- GeBi₂Se₂Te₂ [R3̄m]: LDA average volume per atom 27.2 Å³/atom
- Sr₃MoO₆ [C2/m], -2.25% [010] uniaxial strain: PET-MAD-S 1.6 (machine-learned potential) elastic strain energy 2.811 meV atom⁻¹, uniaxial stress (+ tensile, − compressive) -2.705 GPa